| compound | symmetry | theory | remark | enthalpy of mixing ΔH_mix from the Cmcm end members Lu₆AsS₄ and Lu₆PS₄ [meV/atom] |
|---|---|---|---|---|
| Lu₁₂AsPS₈ | Amm2, no. 38 | PET-OMAD-S (machine-learned potential) | doubtful: the cell and its end members may not have kept one structure | 0.320 |